Simulation summary

InGaZnO$_{4}$ in a low-density amorphous state at 5.53 g/cm³, Zn atom (bonded to 3 O; to 4 O without the defect; 3.27 Å from the defect) at an O vacancy (charge +2; the missing O was bonded to 2 In and 2 Zn; nearest metals In at 2.0 Å, Zn at 2.5 Å, In at 2.6 Å, Zn at 3.1 Å and Zn at 3.3 Å)
functional: LAK on r2SCAN geometries
remark: such values missed their lab check; a learned potential made the glass; includes a lasting rearrangement of the glass
C_Q (e²qQ/h) of ⁶⁷Zn: 42.9 MHz

amorphous In-Ga-Zn oxide (In:Ga:Zn = 1:3:6), Zn atom (bonded to 4 O; 3.15 Å from the defect) at interstitial H (charge +1; as a hydroxyl; nearest metals Zn at 2.5 Å, Zn at 2.5 Å, Zn at 2.5 Å, In at 2.6 Å and Zn at 3.1 Å)
functional: HSE06 on r2SCAN geometries
remark: such values missed their lab check; a learned potential made the glass
C_Q (e²qQ/h) of ⁶⁷Zn: -17.4 MHz